{"formula": "CsNaSr6Nb16O32", "sg": "Pm", "xc": "DFT-r2SCAN", "ΔEf [eV atom⁻¹]": -2.80}